- Ba2SiTe4 in P21/m: r2SCAN meta-GGA average bond length from Si to its 4 closest atoms 2.510 Å
- Si2GeO6 in C2, monoclinic: r2SCAN meta-GGA average bond length from Si to its 4 closest atoms 1.619 Å, average bond length from Ge to its 4 closest atoms 1.737 Å
- Sn2Ag2SiGeSe8 in C2, monoclinic: DFT (PBEsol) average bond length from Si to its 4 closest atoms 2.286 Å, average bond length from Ge to its 4 closest atoms 2.380 Å
- Al2Ni4Si5Ge in P1, triclinic: r2SCAN meta-GGA average bond length from Si to its 4 closest atoms 2.392 Å
- Sn2Si3GeSe12 in P1, triclinic: HSE06 hybrid DFT average bond length from Si to its 4 closest atoms 2.281 Å
- Sn3Ag2SiAs6 in P1, triclinic: DFT (PBEsol) average bond length from Si to its 4 closest atoms 2.400 Å
- Lu2SiGeO7 in Cm: r2SCAN meta-GGA average bond length from Si to its 4 closest atoms 1.637 Å
- SnGePb3Si3 in Cm, monoclinic: r2SCAN meta-GGA average bond length from Si to its 4 closest atoms 2.586 Å, average bond length from Pb to its 4 closest atoms 2.743 Å
- Sn6Si3Ge in Cm, monoclinic: r2SCAN meta-GGA average bond length from Si to its 4 closest atoms 2.522 Å, average bond length from Ge to its 4 closest atoms 2.599 Å
- GaSi2GeC3N in Pm, monoclinic: HSE06 hybrid DFT average bond length from Si to its 4 closest atoms 1.856 Å, average bond length from Ge to its 4 closest atoms 1.960 Å
- Cd2Si2PAs3 in C2, monoclinic: r2SCAN meta-GGA average bond length from Si to its 4 closest atoms 2.338 Å
- SnGeSiC7 in Cm, monoclinic: r2SCAN meta-GGA average bond length from Si to its 4 closest atoms 1.887 Å, average bond length from C to its 4 closest atoms 1.799 Å